Simulation summary

compound, symmetry, theory, result
Y5Rh4Cu, P4/mmm, DFT-r2SCAN, Bader partial charge averaged over Y sites 1.60 e; Bader partial charge averaged over Rh sites -1.67 e; Bader partial charge averaged over Cu sites -1.30 e
In4Co2Zr4Mg, P2/m, DFT-r2SCAN, stiffness matrix element C11 148 GPa; stiffness matrix element C12 55.0 GPa; stiffness matrix element C13 52.7 GPa; stiffness matrix element C22 142 GPa; stiffness matrix element C23 70.5 GPa; stiffness matrix element C33 175 GPa